Simulation summary

Calculations on a neutral Sn vacancy (next to 1 C) in Sn3CGe2 in P3m1 (24-atom cell) with DFT-PBEsol yield a largest shift of a host atom of 0.736 Å. Calculations on a neutral Si interstitial in fluorite-type CoSi2 in Fm-3m (24-atom cell) with DFT-PBE yield a largest shift of a host atom of 1.913 Å. Calculations on a neutral lithium interstitial (Li_i) in C1 Si1 in I-4m2 (32-atom supercell at +1% (001) epitaxial strain) with DFT-PBE yield a largest shift of a host atom of 0.089 Å. Calculations on the neutral zinc self-interstitial (Zn_i) in ordered Cd0.5Zn0.5S in P3m1 (36-atom simulation cell) with DFT-r2SCAN yield a largest shift of a host atom of 0.127 Å. With DFT-PBEsol, we obtain for a neutral boron interstitial (B_i) in rutile-type IrO2 (24-atom simulation cell) a largest shift of a host atom of 0.318 Å. With DFT-PBE, we obtain for the neutral nitrogen self-interstitial (N_i) in ordered Sc0.75In0.25N in I4/mmm (32-atom simulation cell) a largest shift of a host atom of 0.602 Å. Calculations on the neutral germanium self-interstitial (Ge_i) in α-GeTe in R3m (32-atom simulation cell) with DFT-PBEsol yield a largest shift of a host atom of 0.455 Å. With DFT-PBEsol, we obtain for a neutral N interstitial in B2NP in Cm (36-atom cell) a largest shift of a host atom of 0.476 Å. With DFT-PBE, we obtain for the neutral potassium self-interstitial (K_i) in K1 La1 Te2 in R-3m (28-atom simulation cell) a largest shift of a host atom of 0.476 Å. Calculations on a neutral Li interstitial in SnC in P63mc (48-atom cell) with DFT-r2SCAN yield a largest shift of a host atom of 0.087 Å. Calculations on the neutral germanium self-interstitial (Ge_i) in C5 Ge1 Si6 in Pmm2 (48-atom simulation cell) with DFT-r2SCAN yield a largest shift of a host atom of 0.865 Å. Calculations on the neutral lutetium self-interstitial (Lu_i) in Ba2 Cu3 Lu1 O6 in P4/mmm (48-atom simulation cell) with DFT-r2SCAN yield a largest shift of a host atom of 0.767 Å. With DFT-PBEsol, we obtain for a neutral lithium interstitial (Li_i) in Bi2 O6 Pb1 Ti1 in R3 (30-atom simulation cell) a largest shift of a host atom of 0.586 Å. With DFT-r2SCAN, we obtain for a neutral hydrogen interstitial (H_i) in ordered In0.5Al0.5GaO3 in P1 (30-atom simulation cell) a largest shift of a host atom of 0.249 Å. With DFT-PBE, we obtain for a neutral oxygen interstitial (O_i) in ordered Zr0.5Ti0.5N in P4/mmm (32-atom simulation cell) a largest shift of a host atom of 0.551 Å. With DFT-r2SCAN, we obtain for a neutral O interstitial in A15 Mo3Os in Pm-3n (32-atom cell) a largest shift of a host atom of 0.226 Å.